methylated amorphous SiO₂ with 2.8 Si-CH₃/nm² and 1.4 OH/nm² (model of SiOCH), reaction O-H* + Hf(NMe2)4 → O-Hf(NMe2)3* + HNMe2 (Hf(NMe2)4 = tetrakis(dimethylamido)hafnium) at a full inhibitor layer of (dimethylamino)trimethylsilane (bound by SiMe3(NMe2) + H* → SiC3H9* + C2H7N; 0.7 per nm²), at a gas pressure of 10 Pa, in a 1.45 nm² simulation cell
functional: transition-state theory on ωB97M-V//r2SCAN+rVV10
remark: not checked against measurements; from a constrained structure, not a true saddle; one patch of a glass that a learned potential made; the slab may have a lower form; the top may be a constrained point on the way into the layer; with estimated vibrations
activation energy for reaction out of the adsorbed state from the Arrhenius equation at 250 °C: 0.61 eV
log10 k_fwd (k_fwd in s⁻¹, adsorbed reactant) at 250 °C: 4.0
log10 of the back-reaction rate constant in s⁻¹ at 250 °C: -1.5
decadic logarithm of the reaction probability per incident molecule at 250 °C: -6.9